Simulation summary

[DFT-PBEsol] Co3Cu3Ni2 (P2/m): energy of formation = 0.1 eV/atom